Relaxed structures from a DFT study of the aqueous cleavage of the Si-F bond of Si(OH)3-F by acid hydrolysis with H3O⁺; 6 further explicit waters

They can include metastable forms and fragments. Learned potentials proposed many of the starting structures.

The reactants' complex (1 F, 18 H, 10 O and 1 Si atoms, charge +1, singlet), relaxed in B3LYP-D4 in a continuum of water:
30
pbc="F F F"
O 1.789 0.391 0.592
Si 1.827 0.82 -0.983
O 0.584 1.766 -1.422
O 2.033 -0.502 -1.887
F 3.132 1.735 -1.203
O -1.987 0.087 0.774
O -0.029 -1.476 1.413
O -1.385 2.405 1.63
O -1.66 0.26 -1.786
O -0.185 -1.873 -2.488
O 1.253 2.295 2.407
O -0.44 -3.528 -0.395
H 1.635 1.099 1.274
H -0.291 1.335 -1.588
H 1.241 -1.044 -2.159
H -1.752 1.026 1.145
H -1.923 0.138 -0.242
H -1.254 -0.553 1.081
H 0.082 -1.682 2.355
H 0.73 -0.891 1.165
H -1.933 2.688 2.378
H -0.454 2.418 1.959
H -2.412 0.482 -2.356
H -1.247 -0.568 -2.15
H -0.287 -2.57 -1.782
H -0.252 -2.327 -3.342
H 1.764 3.114 2.296
H 1.402 2.023 3.327
H 0.26 -4.195 -0.328
H -0.242 -2.873 0.314

The products' complex (1 F, 18 H, 10 O and 1 Si atoms, charge +1, singlet), relaxed in B3LYP-D4 in a continuum of water:
30
pbc="F F F"
O -1.202 0.87 0.864
Si 0.256 1.483 1.334
O 1.235 0.227 1.727
O -0.043 2.352 2.682
F 1.698 1.191 -1.964
O -0.368 0.222 -2.662
O 2.254 -0.936 -0.493
O -2.266 1.666 -1.479
O 0.146 -2.123 2.734
O -0.059 -2.049 -1.309
O 0.889 2.435 0.181
O -1.484 -1.709 0.818
H -1.638 1.241 0.053
H 1.688 -0.239 0.974
H 0.699 2.744 3.166
H 2.243 -0.166 -1.117
H -1.115 0.755 -2.257
H -0.366 -0.679 -2.221
H 3.151 -1.305 -0.518
H -0.961 -1.948 -0.025
H -2.23 2.612 -1.697
H 0.576 0.692 -2.375
H -0.239 -2.066 3.623
H 0.615 -1.268 2.588
H -0.026 -2.905 -1.765
H 0.868 -1.832 -1.023
H 1.227 2.015 -0.657
H -3.185 1.396 -1.642
H -1.47 -0.692 0.84
H -0.893 -1.984 1.619

The products' complex (1 F, 18 H, 10 O and 1 Si atoms, charge +1, singlet), relaxed in B3LYP-D4 in a continuum of water:
30
pbc="F F F"
O -1.853 -0.347 0.589
Si -0.994 0.375 1.776
O -0.472 -0.776 2.799
O -1.989 1.415 2.545
F -2.575 0.887 -1.625
O 2.242 -0.37 0.25
O -0.538 -2.487 -0.609
O 1.273 -2.454 1.424
O 0.287 3.214 -0.504
O 1.092 -0.835 -1.996
O 0.345 1.142 1.195
O -0.41 1.405 -2.438
H -2.176 0.162 -0.196
H 0.164 -1.445 2.454
H -1.626 2.003 3.226
H 0.475 -1.537 -1.658
H 2.04 -1.241 0.741
H 1.904 -0.532 -0.706
H -1.104 -3.196 -0.949
H -1.14 -1.818 -0.206
H 1.746 -3.246 1.723
H 0.652 -2.733 0.705
H -0.398 3.889 -0.372
H 1.126 3.701 -0.546
H 1.584 -1.224 -2.737
H 0.163 0.606 -2.316
H 1.577 0.292 0.645
H 0.273 1.944 0.61
H -0.068 2.089 -1.81
H -1.602 1.118 -2.016

An intermediate (1 F, 18 H, 10 O and 1 Si atoms, charge +1, singlet), relaxed in B3LYP-D4 in a continuum of water:
30
pbc="F F F"
O -2.763 -1.51 -1.366
Si -2.128 -0.302 -0.42
O -2.081 -0.393 1.25
O -1.283 0.939 -1.18
F -3.576 0.596 -0.41
O 0.838 -1.669 -2.621
O 1.152 2.732 1.469
O 2.63 -0.305 -0.933
O 0.008 0.628 2.749
O 1.378 -1.228 1.358
O -0.57 -1.297 -0.408
O 1.156 1.768 -0.897
H -3.666 -1.337 -1.67
H -2.861 -0.004 1.673
H -1.829 1.707 -1.409
H 2.042 2.869 1.83
H 0.937 -2.586 -2.923
H 0.554 -1.168 -3.403
H 0.747 2.015 2.021
H 1.198 2.17 0.053
H -0.102 -1.456 -1.278
H 2.165 -0.854 -1.602
H 1.04 -0.592 2.036
H -0.205 0.624 3.694
H 1.526 -2.069 1.817
H 0.132 -1.248 0.312
H -0.799 0.306 2.279
H 2.359 -0.698 -0.072
H 1.79 0.945 -0.925
H 0.21 1.42 -1.022

An intermediate (1 F, 18 H, 10 O and 1 Si atoms, charge +1, singlet), relaxed in B3LYP-D4 in a continuum of water:
30
pbc="F F F"
O 0.225 0.203 -2.202
Si -0.289 1.573 -1.357
O -0.644 1.456 0.284
O -0.456 3.005 -2.19
F -1.966 1.134 -1.72
O 2.598 0.393 0.528
O 1.512 -1.641 -0.764
O -0.651 -2.425 0.462
O 0.83 0.749 2.406
O -2.654 -1.327 -0.733
O 1.372 1.97 -0.913
O -0.378 -1.642 2.866
H -0.488 -0.265 -2.663
H -1.562 1.212 0.474
H -1.313 3.118 -2.625
H -1.436 -1.951 0.002
H 2.07 0.473 1.386
H 2.343 -0.492 0.13
H 2.014 -2.3 -1.269
H 1.109 -1.01 -1.423
H 0.206 -2.168 -0.017
H -0.578 -2.096 1.442
H 0.943 1.442 3.075
H 0.248 1.128 1.692
H -3.418 -1.229 -0.144
H -2.482 -0.429 -1.093
H 2.107 1.115 -0.126
H 1.922 2.265 -1.654
H 0.039 -0.744 2.818
H -1.222 -1.516 3.328
